Computed values

With HISS, we obtain for Si_C near the 4H-SiC(1-100)/SiO2 interface (4H-SiC side of interface 2, depth 1.0 Å, site with 4 Si neighbors) (remark: one site in one model; its rebonding leaves an atom further out short of a bond; the same calculation in HSE06 missed its lab check) a transition level above valence band of 4H-SiC (+2/+1) of 0.22 eV.

With TASK, we obtain for a near-interface C dangling bond (three C–Si back bonds) in Al2O3/4H-SiC(0001) after Cl addition (at a depth of 1.1 Å in 4H-SiC, measured from interface 2 between its C face (000-1) and Al2O3) (remark: one site in one model; one charge is only metastable; a lower structure may be missing; the passivant also bonds to other atoms; the passivant doesn't stay bonded at the defect; the defect moves or rebonds away from this site; its depth differs with its charge; the same calculation in HSE06 missed its lab check) a transition level above valence band of 4H-SiC (0/-1) of -0.23 eV.